{"compound": "gas-phase reaction TiCl3(Me-amd) → TiCl3 + Me-amd", "system": "Me-amd: N,N'-dimethylacetamidinato", "method": "PBE0-D3(BJ)", "minimum Ti-N distance to the leaving ligand in the reactant [Å]": 2.014, "upper end of the range of Ti–N distances to the leaving ligand in the optimized reactant structure [Å]": 2.070, "total Wiberg-Mayer bond order to the leaving ligand": 1.18, "Bader charge of the leaving ligand in the reactant [e]": -0.40, "unrelaxed electronic dissociation energy [kJ mol⁻¹]": 432}